Crystal  Case  Theory  Remark  Result
the reaction Ru(CH3C(CH)CHC(CH2)CH3)* → Ru* + CH3C(CH)CHC(CH2)CH3* on Ru(10-15) precovered with 13.3 O per nm²  1.35 nm² cell  r²SCAN+rVV10//rev-vdW-DF2  the same calculation in rev-vdW-DF2 missed its lab check on clean surfaces' barriers; the layer rearranges into a higher form than its reference, and a lower one may exist; the search may have missed a lower arrangement of the layer  E_a from the adsorbed reactant 5.21 eV; transition-state energy relative to the separately adsorbed products 4.74 eV
the transition state of the gas-phase abstraction Sn(CH3)4 + CH3 → Sn(CH2)(CH3)3 + CH4  doublet path  ωB97X-D3(BJ)  -  magnitude of the imaginary wavenumber 1844 1/cm; net Hirshfeld charge on the first reactant moiety 0.01 e; α minus β electron population on the first reactant's atoms 0.50
Ca-Ti co-doped wurtzite AlN with 8.33% Ca and 8.33% Ti on the cation sites  (0001)-oriented film at +3% epitaxial strain, biaxial, one Al₄₀Ca₄Ti₄N₄₈ special quasirandom structure, uniform switching through the hexagonal layered (h-BN-type) phase  LDA  the same calculation in r2SCAN+rVV10 missed its lab check; real films switch at far lower fields  theoretical intrinsic coercivity from the steepest slope of the polarization-reversal path, forward 15.3 MV/cm; intrinsic coercive field from the maximum slope of the switching path, backward 14.0 MV/cm
c-In₂O₃  nitrogen-vacancy pair (N_{O}–v_{In}), charge 0, spin 1, on the In site with 6 O at a mean 2.19 Å, about C1 symmetry, nucleus: In with 5 O at 2.13 to 2.17 Å and 1 N at 2.50 Å, 2.5 Å from the atom with the most spin  r²SCAN on HSE06 geometries  the isotropic part lacks core polarization  indium-115 isotropic HFC constant 87.5 MHz; anisotropic ¹¹⁵In hyperfine interaction constant b (A∥ = a + 2b) 9.33 MHz